{"compound": "Pb2LuSbO6", "space_group": "R-3", "method": "HSE06", "calculated minimum direct band gap [eV]": 4.01}
{"compound": "Rb2NaGaBi2 intermetallic", "space_group": "Ibam", "method": "HSE06", "calculated minimum direct band gap [eV]": 0.71}
{"compound": "Y2O2Te", "space_group": "I4/mmm", "method": "HSE06", "calculated minimum direct band gap [eV]": 3.07}
{"compound": "lead cadmium bromide (Pb2CdBr6)", "space_group": "P-3", "method": "HSE06", "calculated minimum direct band gap [eV]": 3.96}